At the DFT-r2SCAN level, tetragonal ZrMoCo4Ga2 in No. 123 shows a formation energy from the elements of -0.28 eV atom⁻¹.

At the r2SCAN+U fit to orders level, rhombohedral KCoCl3 in No. 167 shows a magnon bandwidth W from a fit to the energies of magnetic configurations of 44 meV, a Curie–Weiss temperature Θ_CW from exchange parameters fitted to magnetic orderings of -296 K, a magnon speed from a fit to the energies of magnetic configurations of 19.0 km/s and a T_N^MF (total-energy mapping) of 255 K.

According to r2SCAN+rVV10, tetragonal Hf5CrTe2 in No. 140 has a cell volume per atom of 20.7 Å³/atom.

According to DFT-PBE, tetragonal MoB2O6 in No. 80 has a formation energy from the elements of -2.12 eV atom⁻¹.

At the r2SCAN+U level, tetragonal K2WCl4 in No. 123 shows a mass density of 3.20 g/cm3 and an energy relative to competing phases of 139 meV atom⁻¹.

At the r2SCAN+U level, orthorhombic FeSbO4 in No. 30 shows a max. AM spin splitting of 0.35 eV, an average altermagnetic (AM) splitting of opposite-spin bands of 0.038 eV and a stabilization energy of the best altermagnetic state over the best non-altermagnetic state of 2.4 meV per magnetic atom.

At the r2SCAN+rVV10 level, orthorhombic Rb2MoSe4 in No. 62 shows a compression modulus of 18 GPa.

At the r2SCAN+D4 level, rhombohedral SCl4 in No. 160 shows a formation energy from the elements of -0.27 eV atom⁻¹.

At the DFT-PBE level, tetragonal Rh6Te in No. 123 shows a formation energy from the elements of 0.03 eV atom⁻¹.

According to DFT-PBE, AgPbF8 in C2/m has a cell volume per atom of 17.1 Å³/atom.

According to DFT-PBEsol, monoclinic K2TlRhF6 in No. 7 has a formation energy from the elements of -2.14 eV atom⁻¹.

According to a study of an altermagnet's splitting in HSE06 (with r2SCAN+rVV10's k-mesh correction), CsReCl4 in C2/c has an average altermagnetic spin splitting (HSE06) of 0.064 eV.